PdK₂As₂Se₆ in P-3, no. 147
functional: r2SCAN+rVV10
calculated Eg^dir: 0.77 eV

AgS₂ in P2/c, no. 13
functional: r2SCAN meta-GGA
−ε′/ε″ (633 nm): 0.51
αs (opaque sample): 60 %
visible light transmittance of a 10 nm film: 81 %
bandwidth of hyperbolic dispersion: 0.30 eV
average interband contribution to Im(ε) in the 800–2500 nm range: 23

Hg₂RbF in Cmcm, no. 63
functional: r2SCAN meta-GGA
Eg (r2SCAN, no SOC): 0.49 eV

C₁₆H₁₉I₃N₂ in C2/m, no. 12
functional: r2SCAN+rVV10
mean C Bader volume: 10.0 Å^3
mean H Bader volume: 6.6 Å^3
mean N Bader volume: 11.6 Å^3
mean I Bader volume: 49.2 Å^3

NiFe₁₂Ge₃ in Pm-3m, no. 221
functional: r2SCAN meta-GGA
calculated bandgap energy: 0.00 eV

Ga₂Rh₃Sc in Cmmm, no. 65
functional: r2SCAN meta-GGA
g(EF): 0.31 per eV per atom

Ni₄Co₂Sc in I4/mmm, no. 139
functional: r2SCAN meta-GGA
elastic stiffness constant C11: 247 GPa
elastic stiffness constant C12: 164 GPa
elastic stiffness constant C13: 108 GPa
elastic stiffness constant C33: 331 GPa
elastic stiffness constant C44: 64.1 GPa
elastic stiffness constant C66: 86.3 GPa

Ni₄Ti₃Mg in R-3m, no. 166
functional: r2SCAN meta-GGA
interband part of Im ε(ω) at a photon energy of 0.5 eV: 98
interband part of Im ε(ω) at a photon energy of 0.75 eV: 45
interband part of Im ε(ω) at a photon energy of 1 eV: 25
interband part of Im ε(ω) at a photon energy of 1.25 eV: 18
interband part of Im ε(ω) at a photon energy of 1.5 eV: 14
interband part of Im ε(ω) at a photon energy of 2 eV: 13

Zn₂Zr₅ in C2/c, no. 15
functional: r2SCAN meta-GGA
mean net atomic charge of Zr from Bader analysis: 0.51 e
mean net atomic charge of Zn from Bader analysis: -1.27 e

Cr₂FeBaO₈ in P-1, no. 2
functional: r2SCAN+U
me* (5° from [001]): 12 m_e
electron effective mass m* along a direction tilted 9° from the reciprocal axis a*: 15 m_e
electron effective mass at 9° from the b axis: 25 m_e

La₂SiO₄CN₂ in P2₁/c, no. 14
functional: r2SCAN meta-GGA
C 2p orbital occupancy per atom: 1.9
normalized first moment of the occupied C 2p projected density of states about the VBM: -4.41 eV
O 2p orbital occupancy per atom: 4.9
normalized first moment of the occupied O 2p projected density of states about the VBM: -2.95 eV
N 2p orbital occupancy per atom: 3.8
normalized first moment of the occupied N 2p projected density of states about the VBM: -2.66 eV

SnBiAgTe₃ in P2₁/m, no. 11
functional: r2SCAN+rVV10
bulk modulus of elasticity: 33.7 GPa

Li₂SbSe₃ in C2/m, no. 12
functional: r2SCAN meta-GGA
Sb 5s orbital occupancy per atom: 1.7
occupied Sb 5s band centre relative to EF: -9.04 eV
Sb 5p orbital occupancy per atom: 2.5
Se 4p orbital occupancy per atom: 4.8
occupied Se 4p band centre relative to EF: -2.40 eV

Al₄Pd₃Sr₂Ge in P-4m2, no. 115
functional: r2SCAN meta-GGA
bandwidth of hyperbolic dispersion: 0.00 eV
average interband contribution to Im(ε) in the 800–2500 nm range: 37

Bi₂Ni₂ZrMg in I-42d, no. 122
functional: HSE06 hybrid DFT
calculated bandgap energy: 0.31 eV

Sr2Rh3Ga in R-3m
functional: r2SCAN meta-GGA
reflectivity at 450 nm: 51 %
reflectivity at 550 nm: 60 %
reflectivity at 633 nm: 58 %
reflectivity at 650 nm: 58 %

Sn₂NiSc₃ in Pnma, no. 62
functional: r2SCAN meta-GGA
main component Vzz of the EFG tensor at Ni: 4.34 ×10²¹ V/m²
Ni quadrupolar asymmetry parameter ηQ: 0.49
Ni quadrupolar coupling constant CQ (absolute value): 17.0 MHz
highest Ni NQR frequency: 8.83 MHz

HfAlB4 in P6/mmm
functional: r2SCAN meta-GGA
CIE L*: 71
CIELAB a*: 3
CIELAB b*: 3
C* value in CIELAB color space: 4

AlZn₄La₂Ge₃ in P-4m2, no. 115
functional: r2SCAN meta-GGA
real dielectric function ε1(633 nm): 2.6
imaginary part of the dielectric constant at a wavelength of 633 nm: 24

Pd₆HfCa in P4/mmm, no. 123
functional: r2SCAN meta-GGA
Hf 5d orbital occupancy per atom: 2.7
occupied Hf 5d band centre relative to EF: -3.14 eV
Pd 4d orbital occupancy per atom: 9.4
occupied Pd 4d band centre relative to EF: -2.61 eV

Ni₃Hf in P6₃/mmc, no. 194
functional: r2SCAN meta-GGA
reflectivity at 450 nm: 60 %
reflectivity at 550 nm: 58 %
reflectivity at 633 nm: 60 %
reflectivity at 650 nm: 60 %

Y₂O₃ in R-3c, no. 167
functional: r2SCAN meta-GGA
NN Y–O separation: 2.24 Å

Np₂PaNa₃S₆ in C2/m, no. 12
functional: r2SCAN meta-GGA
(ρλ)_max (worst transport axis): 134 ×10⁻¹⁶ Ω m²
charge-current spin polarization Pj: 100 %

Sn₃La₈Te₄S in R-3m, no. 166
functional: r2SCAN+rVV10
S 3p orbital occupancy per atom: 4.7
occupied S 3p band centre relative to EF: -4.23 eV